Chromium substituting for aluminum (Cr_Al) in wurtzite AlN (site fraction 1/36) was studied in HLE16, where its net spin moment of the cell equals 3 μB and its largest spin moment on one atom equals 3.275 μB. Within DFT-r2SCAN, calcium substituting for indium (Ca_In) in delafossite CuInO2 (site fraction 1/7) is found to have a net spin moment of the cell of 1 μB and a largest spin moment on one atom of 0.133 μB. Nitrogen substituting for oxygen (N_O) (site 3 of 3) in MgLa2HfO6 [P2_1/c, monoclinic] (x_N = 4.17%) was studied in SCAN+rVV10, where its net spin moment of the cell equals 1 μB and its largest spin moment on one atom equals 0.540 μB. Within WC, germanium substituting for nitrogen (Ge_N) in β-SrCN2 (site fraction 1/16) is found to have a net spin moment of the cell of 1 μB and a largest spin moment on one atom of 0.509 μB. A neutral missing copper atom (v_Cu) in CuSeO4 [C2/c, monoclinic] (periodic cell with 36 atoms) was studied in r²SCAN+D4, where its net spin moment of the cell equals 3 μB and its largest spin moment on one atom equals 0.682 μB. Within DFT-PBEsol, Ag substituting for Mg in KMgTlSiTe4 [I222] (1 in 4) (remark: doubtful) is found to have a net spin moment of the cell of 0.483 μB and a largest spin moment on one atom of 0.047 μB. Silver substituting for lead (Ag_Pb) (site 2 of 3) in Pb3TiO5 [P2_1, monoclinic] (x_Ag = 8.33%) was studied in DFT (LDA), where its net spin moment of the cell equals 1 μB and its largest spin moment on one atom equals 0.386 μB. Vanadium substituting for hafnium in Ba2HfTe4 [P2_1/m, monoclinic] (site fraction 1/4) was studied in r²SCAN+SOC, where its net spin moment of the cell equals 1.012 μB, its largest spin moment on one atom equals 1.254 μB and its largest orbital moment on one atom, in size equals 0.031 μB.